{"formula": "amorphous In-Zn oxide (In:Zn = 1:1)", "case": "interstitial H (charge 0; as H on metal; nearest metals Zn at 1.7 Å, Zn at 1.9 Å, Zn at 2.5 Å, Zn at 3.1 Å and Zn at 3.1 Å)", "xc": "LAK on r2SCAN geometries", "remark": "not checked against measurements; a learned potential made the glass; the structure isn't a minimum in HSE06; this form is never the stable one in HSE06", "square root of the second central moment of the full EPR spectrum due to In, Ga and H hyperfine interactions [mT]": 15.3, "standard deviation σ of the entire In, Ga and H hyperfine pattern in ESR after removing the nucleus with the largest contribution [mT]": 5.8, "fractional spin participation ratio in a supercell of approximately 160 atoms": 0.048}
{"formula": "gas-phase dissociative ionization e⁻ + MeCH=NH → CH2CHNH + H⁺ + 2 e⁻", "case": "parent molecule: ethanimine", "xc": "B2GP-PLYP-D3(BJ)//ωB97X-D3(BJ)", "remark": "this method's mean absolute error is over its lab check's limit", "thermodynamic threshold energy at 0 K [eV]": 17.44}
{"formula": "a-Si₃N₄ with 4.3 NH₂/nm² and 4.3 NH/nm²", "case": "reaction [C5H7O2]* + WF6 → F* + [C5H7O2]WF5 at a full inhibitor layer of acetylacetone (enol) (bound by Hacac + NH2* → C5H7O2* + NH3; 3.4 per nm²), 1.16 nm² cell, gas at 10 Pa", "xc": "transition-state theory on HSE06-D3(BJ)//r2SCAN+rVV10", "remark": "not checked against measurements; a higher saddle may lie on the way; an unconfirmed saddle; its edge-sharing tetrahedra may be unusually reactive; one patch of a glass that a learned potential made; the slab has a lower form; with estimated vibrations", "log10 of net reaction events per site per second at 250 °C, disregarding competing reactions": -29.6, "log10 of net reaction events per site per second at 400 °C, disregarding competing reactions": -22.8, "log10 of net reaction events per site per second at 550 °C, disregarding competing reactions": -18.5}
{"formula": "reaction cyclo[C(CCH₂)CCCHCH]* → CH₂CC(C)CHCHC* on Ni/Si-terminated NiSi(111)", "xc": "harmonic transition-state theory on RPBE//rev-vdW-DF2", "remark": "the surface itself rearranges; the barrier may be too low, as DFT didn't follow the whole path; a much lower path may exist", "log10(k_f/s⁻¹) at 200 °C": -10.3, "log10(k_f/s⁻¹) at 300 °C": -6.3, "log10(k_f/s⁻¹) at 400 °C": -3.5, "log10(k_−1/s⁻¹), reverse step, T = 300 °C": 4.1}
{"formula": "Al-doped polar orthorhombic HfO₂ (Pca2₁) with Al on 18.8% of cation sites and charge-compensating vacancies on 4.69% of O sites", "case": "stress-free, one quasi-random Hf26Al6O61 cell", "xc": "LDA", "remark": "the polar phase is strongly distorted", "mean strain-clamped static permittivity, electronic plus ionic": 25.5, "ε_aa(0) at fixed strain, a being the long axis": 18.8, "clamped static relative permittivity along b": 24.8, "ε_cc(0) at fixed strain, c being the polar axis": 32.7}
{"formula": "4H-SiC", "sg": "P6₃mc", "case": "carbon-site yttrium, on the 2a site with 4 Si neighbours at a mean 1.89 Å", "xc": "DD-RSH-CAM", "remark": "this method missed its lab check", "transition level ε(4+/3+) measured from the VBM [eV]": 0.63, "transition level ε(4+/3+) measured down from the CBM [eV]": 2.71, "transition level ε(3+/2+) measured from the VBM [eV]": 1.36, "transition level ε(3+/2+) measured down from the CBM [eV]": 1.98, "transition level ε(2+/+) measured from the VBM [eV]": 2.08, "transition level ε(2+/+) measured down from the CBM [eV]": 1.26}
{"formula": "the reaction AlH2* → AlH* + H* on Al/Ir-terminated IrAl(110)", "xc": "harmonic transition-state theory on rev-vdW-DF2", "remark": "this method missed its lab check on barriers", "base-10 logarithm of the per-site reverse rate constant in s⁻¹ at 300 °C and unit coverages": 11.2}
{"formula": "reaction CH3C(CH2)C(CH2)(CH3)O* → dmbd* + O* on Ru(10-11)", "case": "dmbd: 2,3-dimethylbutadiene", "xc": "r2SCAN+rVV10//rev-vdW-DF2", "remark": "not checked against measurements", "reaction energy E_rxn, non-interacting separate adsorbates [eV]": -1.19}
{"formula": "4L-MoSe₂ (AbA BcB CaC AcA)", "case": "sites lettered from the bottom, anions in capitals", "xc": "r2SCAN+rVV10", "remark": "not checked against measurements", "VB edge position at Γ relative to E_vac on the upper side [eV]": -5.271, "VBM weight on layer 1 from the bottom [%]": 5, "VBM weight on layer 2 from the bottom [%]": 32, "VBM weight on layer 3 from the bottom [%]": 49, "VBM weight on layer 4 from the bottom [%]": 14, "conduction band minimum at 0.56 of the way along Γ–K relative to the top vacuum level [eV]": -4.150}
{"formula": "polar orthorhombic (Pca21) Hf0.5Zr0.5O2 with Si on 6.25% of the cation sites", "case": "(001) film at -2% biaxial strain, one quasi-random Hf15Zr15Si2O64 cell, single domain, axis 1 the long one and 3 along the polarization as counted from fluorite", "xc": "r2SCAN+rVV10", "remark": "not checked against measurements", "piezoelectric tensor element e33 [C m⁻²]": -1.21, "piezoelectric tensor element e31 [C m⁻²]": -1.36, "piezoelectric tensor element e32 [C m⁻²]": -1.76, "piezoelectric tensor element e15 [C m⁻²]": -0.17, "piezoelectric tensor element e24 [C m⁻²]": 1.02}
{"formula": "aniline adsorbed on bare monoclinic WO3(001)", "case": "coverage 0.92 per nm², intact", "xc": "ωB97M-V//r2SCAN+rVV10", "adsorption energy (negative if bound) [eV]": -1.62}
{"formula": "CsHg", "sg": "P-1", "case": "r2SCAN structure, axes a < b < c", "xc": "r2SCAN + Boltzmann transport with a constant mean free path", "remark": "not checked against measurements", "Δρ_⊥/ρ_0 (orbital, averaged over three axes, Bλ = 100 T·nm) [%]": 2.7, "Δρ_⊥/ρ_0 (orbital, averaged over three axes, Bλ = 1000 T·nm) [%]": 59, "ordinary (orbital) longitudinal magnetoresistance averaged over three axes at a field–mean-free-path product of 100 T nm [%]": 1.6, "ordinary (orbital) longitudinal magnetoresistance averaged over three axes at a field–mean-free-path product of 1000 T nm [%]": 29}
{"formula": "the gas-phase dissociation Co(iPr-amd)⁻ → Co⁻ + iPr-amd", "case": "iPr-amd: N,N'-diisopropylacetamidinato", "xc": "ωB97M-V//ωB97X-D3(BJ)", "remark": "not checked against measurements; a ground state's spin is unsure", "energy change on dissociation at 0 K [eV]": 2.68}
{"formula": "reduced-density amorphous InGaZnO₄ (ρ = 4.75 g cm⁻³)", "case": "In atom (neighbours O at 2.05, 2.09, 2.09 and 2.15 Å; H at 1.85 Å; nearest metal Ga at 2.91 Å; 1.85 Å from the defect) at interstitial H (charge 0; as H on metal; nearest metals In at 1.8 Å, Ga at 3.0 Å, Ga at 3.6 Å, Zn at 3.6 Å and Zn at 4.3 Å)", "xc": "HSE06 on r2SCAN geometries", "remark": "a learned potential made the glass; the structure isn't a minimum in HSE06; this form is never the stable one in HSE06", "s-projected atomic spin population (PAW sphere) [electrons]": -0.034, "spin-up minus spin-down p occupancy of the atom's PAW sphere [electrons]": -0.005, "d component of the site-projected spin magnetisation (PAW sphere) [electrons]": 0.051}
{"formula": "SiH adsorbed on Br-precovered Mo(110) with 6.2 Br atoms per nm²", "case": "1.12 nm² cell", "xc": "r2SCAN+rVV10//rev-vdW-DF2", "remark": "the same calculation in rev-vdW-DF2 missed its lab check on clean surfaces", "energy of formation from SiH₄(g) and H₂(g) [eV]": -1.12, "ΔE_ads relative to the clean surface (positive = weaker adsorption) [eV]": 0.50}
{"formula": "Si-I", "case": "ruthenium interstitial, charge 0, spin 1, about Td symmetry, nucleus: Si with 4 Si at 2.35 to 2.39 Å and 1 Ru at 2.74 Å, 2.74 Å from the atom with the most spin, mean of 6 alike", "xc": "DD-PBE0 on HSE06 geometries", "Voronoi spin population of the atom [electrons]": 0.015}